Sn₂Ni₃Sb₂(010) surface (Cm), 4.0-Å-thick slab by r2SCAN+rVV10 => D(E) averaged from about 0.2 eV below to about 0.2 eV above EF 0.541 states/eV per atom
VTi₂Ge₂(101) surface (P4/mbm), 6.2-Å-thick slab by DFT-r2SCAN => D(E) averaged from about 0.2 eV below to about 0.2 eV above EF 0.908 states/eV per atom
RhRuCaC₂(100) surface (I4̄m2), 3.7-Å-thick slab by DFT-r2SCAN => D(E) averaged from about 0.2 eV below to about 0.2 eV above EF 0.307 states/eV per atom
Zn₂Mg₂Ca₃, thin film exposing the (100) face, thickness ≈ 11 Å, indices referred to the ordered cell by HISS => D(E) averaged from about 0.2 eV below to about 0.2 eV above EF 0.614 states/eV per atom
Sn₂Al₂Ba₃, thin film exposing the (100) face, around 11 Å in thickness by DFT-HSE06 => D(E) averaged from about 0.2 eV below to about 0.2 eV above EF 0.675 states/eV per atom
Sc2SiSe (R-3m), (11-20) surface, 11.3 Å film by DFT-PBEsol => D(E) averaged from about 0.2 eV below to about 0.2 eV above EF 0.411 states/eV per atom
AgSr₂(101) surface (I4/mcm), 15.8-Å-thick slab by DFT-r2SCAN (remark: doubtful) => D(E) averaged from about 0.2 eV below to about 0.2 eV above EF 0.771 states/eV per atom
AuMgSr₂, thin film exposing the (110) face, ca. 8 Å thick, in the ordered crystal's own setting, outermost Au sites occupied by Cu by DFT-HSE06 (remark: doubtful) => D(E) averaged from about 0.2 eV below to about 0.2 eV above EF 0.727 states/eV per atom
SnGa₂Au₂Sr(112̄0) surface (P3̄m1), 4.5-Å-thick slab by DFT-PBEsol => D(E) averaged from about 0.2 eV below to about 0.2 eV above EF 0.778 states/eV per atom
RuCeSi₃(100) surface (I4mm), 6.2-Å-thick slab by DFT-HSE06 => D(E) averaged from about 0.2 eV below to about 0.2 eV above EF 0.519 states/eV per atom
PtLaGe₂(001) surface (Cmcm), 4.4-Å-thick slab by rev-vdW-DF2 => D(E) averaged from about 0.2 eV below to about 0.2 eV above EF 0.991 states/eV per atom
cesium borohydride, thin film exposing the (001) face, ca. 14 Å thick, in the ordered crystal's own setting, outermost H sites occupied by Br by DFT-r2SCAN => D(E) averaged from about 0.2 eV below to about 0.2 eV above EF 0.207 states/eV per atom